DFT results

## Rb2YbP2O7 (No. 15)
DFT (r2SCAN) results
Vzz(Rb): -3.82 ×10²¹ V/m²
asymmetry parameter η of the Rb EFG tensor: 0.43
magnitude of CQ(Rb): 12.3 MHz
highest-frequency Rb NQR line: 6.35 MHz
Vzz(P): 6.56 ×10²¹ V/m²
asymmetry parameter η of the P EFG tensor: 0.08

## Pd6ZnSb2 (P-62m), 121Sb Mössbauer spectrum
DFT (r2SCAN) results
isomeric shift of Sb referred to InSb: 1.21 mm/s
Sb quadrupole coupling constant: -6.49 mm/s
Vzz(Sb): 14.8 ×10²¹ V/m²
asymmetry parameter η of the Sb EFG tensor: 0.00

## LiTlPaCl6 (P-31c)
r2SCAN+rVV10 results
electron mass m* in the basal (ab) plane: 31 m_0

## NaCaBr2Cl (No. 63)
r2SCAN+rVV10 results
electron density-of-states effective mass: 1.0 m_0
NC (300 K): 2.6e+19 cm⁻³
splitting between the lowest and second-lowest conduction bands: 0.08 eV
valence-band hole effective mass: 2.0 m_0
hole density-of-states effective mass: 2.0 m_0
effective density of states at the valence band edge at 300 K: 6.9e+19 cm⁻³

## LaNiRhIn (Pmma)
DFT (r2SCAN) results
volume-normalised absorption cross-section of a small spherical particle in water over 400–700 nm: 18 μm²/μm³
volume-normalised absorption cross-section of a small spherical particle in water over 700–1350 nm: 5.4 μm²/μm³

## Rb2CuMoSe4 (No. 70)
r2SCAN+rVV10 results
ΔE_hull: 23 meV atom⁻¹
energy of cohesion: 3.69 eV per atom
density: 4.55 g/cm3

## Hf3Rh4Zn (No. 123)
DFT (r2SCAN) results
ε1 at 633 nm: 2.7
Im(ε) at 633 nm: 10

## NaRaH3 (Pm-3m)
DFT (r2SCAN) results
ΔE_hull: 0.0 meV atom⁻¹
energy of cohesion: 2.35 eV per atom
density: 5.13 g/cm3
ΔHf (incl. SOC): -0.437 eV per atom

## KYTeS (No. 160)
r2SCAN+rVV10 shifted to the HSE06 gap results
long-wavelength refractive index: 2.36
high-frequency dielectric constant: 5.59
refractive index at 589 nm: 2.58
optical birefringence (λ → ∞): 0.144
birefringence (λ = 589 nm): 0.260
E_onset (direct absorption, α = 1/μm): 2.94 eV

## HfPdAu (I4mm)
DFT (r2SCAN) results
450 nm reflectance: 44 %
550 nm reflectance: 41 %
633 nm reflectance: 34 %
650 nm reflectance: 33 %

## KSeO3F (No. 164)
DFT (r2SCAN) results
splitting of the top two valence bands: 0.00 eV

## RbLi2Be2H7 (No. 62)
DFT (r2SCAN) results
NN Be–H separation: 1.41 Å
NN Li–H separation: 1.81 Å
NN Rb–H separation: 2.81 Å